{"compound": "gaseous In(acac)⁻", "system": "doublet, anion of: (acetylacetonato)indium", "method": "ωB97X-D3(BJ)", "remark": "the ion is at best metastable", "Hirshfeld charge on In [e]": 0.11, "total Hirshfeld charge of the acac fragment [e]": -1.11, "Hirshfeld spin population on the In atom": 0.01, "Hirshfeld spin population on the acetylacetonato ligand": 0.98}